Simulation summary

Calculations on the Er2HfS5 (100) surface (#12) with r2SCAN yield an E_surf of 0.27 J/m2. With r2SCAN+rVV10, we obtain for the (111) surface of Cd2SbAs3 (C2) an E_surf of 0.62 J/m2. With r2SCAN, we obtain for the YTa2O5N (10-1) surface (#7) (remark: may be polar) an E_surf of 1.65 J/m2. Calculations on the (20-23) surface of HfTaAs2 (P-6m2) with r2SCAN+rVV10 yield an E_surf of 1.89 J/m2. Calculations on the (11-1) surface of Sr2La2Ge2O9 (P21/c) with r2SCAN yield an E_surf of 0.95 J/m2. With r2SCAN, we obtain for the NiBeP (331) surface (#216) (no spin) an E_surf of 1.49 J/m2. With r2SCAN, we obtain for the (10-11) surface of AlHf4N3 (P63/mmc) an E_surf of 2.13 J/m2. With r2SCAN+rVV10, we obtain for the (203) surface of CsAsTe (P-421c) an E_surf of 0.23 J/m2. Calculations on the Mn7Ni4Al5 (101) surface (#99) with r2SCAN yield an E_surf of 1.69 J/m2. Calculations on the (11-20) face of BaTeO3 (barium tellurite) (#160) with r2SCAN yield an E_surf of 0.09 J/m2. With r2SCAN, we obtain for the AgInGaAsS2 (100) surface (#44) an E_surf of 0.44 J/m2. Calculations on the (111) surface of TiMnFeSi (F-43m) with r2SCAN yield an E_surf of 1.95 J/m2. With r2SCAN, we obtain for the LaZn10Al (112) surface (#141) an E_surf of 1.12 J/m2. Calculations on the (001) surface of ZnSb2 (P41212) with r2SCAN yield an E_surf of 0.32 J/m2. With r2SCAN, we obtain for the DyAlB4 (201) surface (#65) an E_surf of 2.11 J/m2. With r2SCAN, we obtain for the CdTe2 (210) surface (#205) an E_surf of 0.28 J/m2.